Calculated properties

Within r2SCAN, ordered SnS₀.₇₅Te₀.₂₅ (space group Cmmm) (with the lattice vectors of Pb₄S₃Te) is found to have a mean distance to the closest neighbouring atom of 3.012 Å and an average of the 6 shortest interatomic distances from the Sn site of 3.063 Å.
the Ti-Mn-Pt-In compound TiMnPtIn (space group F-43m) (with the lattice vectors of TiMnPtAl) was studied in r2SCAN (remark: doubtful), where its mean distance to the closest neighbouring atom equals 2.605 Å and its average of the 8 shortest interatomic distances from the In site equals 2.605 Å.
Within HSE06, AlGaIn₈P₆Sb₄ (space group C2) (applied [100]–[010] shear of +4.5%) is found to have a mean distance to the closest neighbouring atom of 2.588 Å, a shortest Sb–neighbor distance in the first coordination shell of 2.620 Å and a maximum distance from Sb to its first-shell neighbors of 2.793 Å.
Within HSE06, YbBiO₄ (ytterbium bismuth oxide) (space group I4₁/amd) (with the lattice vectors of YbVO₄) is found to have a mean distance to the closest neighbouring atom of 1.933 Å and an average of the 4 shortest interatomic distances from the Bi site of 1.895 Å.
Cd₃STe₂ (space group Imm2) (with the lattice vectors of Hg₃STe₂) was studied in PBEsol, where its mean distance to the closest neighbouring atom equals 2.641 Å and its average of the 4 shortest interatomic distances from the Cd site equals 2.735 Å.
Within r2SCAN, a 2D form of WReO₆ (tungsten rhenium oxide) is found to have a mean distance to the closest neighbouring atom of 1.806 Å, a thickness excluding van der Waals radii of 6.295 Å, a unit-cell parameter a of 3.738 Å, a b of 3.766 Å and an average of the 5 shortest interatomic distances from the Re site of 1.866 Å.
Within r2SCAN, AsIn₆N₅ (space group P31m) (under uniaxial strain of -2.4% in the [11-20] direction, other dimensions fixed) is found to have a mean distance to the closest neighbouring atom of 2.184 Å, a shortest As–neighbor distance in the first coordination shell of 2.543 Å and a maximum distance from As to its first-shell neighbors of 2.592 Å.
Within r2SCAN, PdNi₂B (palladium nickel boride) (space group Cmcm) ((001) biaxial strain, ε∥ = +1%, ε⊥ = 0) is found to have a mean distance to the closest neighbouring atom of 2.105 Å, a shortest Pd–neighbor distance in the first coordination shell of 2.287 Å and a maximum distance from Pd to its first-shell neighbors of 2.682 Å.
CdPbO₃ (cadmium lead oxide) (space group R-3) (with the lattice vectors of CdSnO₃) was studied in HSE06, where its mean distance to the closest neighbouring atom equals 2.108 Å and its average of the 6 shortest interatomic distances from the Pb site equals 2.142 Å.
MoS₂Se₄Ti₂ (space group P3m1) (with the lattice vectors of Nb₂MoS₂Se₄) was studied in r²SCAN+rVV10, where its mean distance to the closest neighbouring atom equals 2.510 Å and its average of the 6 shortest interatomic distances from the Ti site equals 2.538 Å.
Within r2SCAN, the Pt-Au compound PtAu₅ (space group P-62m) (under uniaxial strain of -3% in the [1-100] direction, other dimensions fixed) is found to have a mean distance to the closest neighbouring atom of 2.772 Å, a shortest Au–neighbor distance in the first coordination shell of 2.747 Å and a maximum distance from Au to its first-shell neighbors of 2.925 Å.
Within r2SCAN, the Ta-Mo-W-Al compound TaMo₂W₃Al₂ (space group C2) ((001) biaxial strain, ε∥ = -1.5%, ε⊥ = 0) is found to have a mean distance to the closest neighbouring atom of 2.542 Å, a shortest Mo–neighbor distance in the first coordination shell of 2.456 Å and a maximum distance from Mo to its first-shell neighbors of 3.062 Å.
Within r2SCAN, MgPbSSe (space group P2/m) (with the lattice vectors of PbCdSSe) is found to have a mean distance to the closest neighbouring atom of 2.901 Å and an average of the 6 shortest interatomic distances from the Mg site of 2.921 Å.
GeHf₃Si₅ (space group C2) (with the lattice vectors of Ti₃Si₅Ge) was studied in r2SCAN, where its mean distance to the closest neighbouring atom equals 2.562 Å and its average of the 10 shortest interatomic distances from the Hf site equals 2.686 Å.
Within PBEsol, Al₂Au₂GeO₆ (space group C2/m) (with the lattice vectors of Ag₂Al₂GeO₆) is found to have a mean distance to the closest neighbouring atom of 2.003 Å and an average of the 4 shortest interatomic distances from the Au site of 2.492 Å.
Within r2SCAN, Ca₂CrVO₆ (calcium chromium vanadium oxide) (space group C2/m) (with the lattice vectors of Ca₂CrTaO₆) is found to have a mean distance to the closest neighbouring atom of 2.022 Å and an average of the 6 shortest interatomic distances from the V site of 1.912 Å.